DFT results

Calculations on an ultrathin sheet of NiSe (in-plane ε_xx = ε_yy = +2%) with PBE yield a density of states within about 0.2 eV of the Fermi level of 1.238 states/eV per atom, an energy relative to the unstrained cell of 2.859 meV/atom and a mean in-plane stress, positive in tension of 0.752 N/m.

With PBEsol, we obtain for tetragonal BaHg2As2 (I4/mmm, tetragonal) (uniaxial [110] strain of +2.4%) a mean transverse strain of -0.748 %.

Calculations on rhombohedral ScAlO3 (R3c, rhombohedral) with AM05 yield a computed band gap of 4.71 eV.

Calculations on orthorhombic ZrMnGe (Pnma, orthorhombic) with PBE yield a largest spin moment on one atom of 2.760 μB.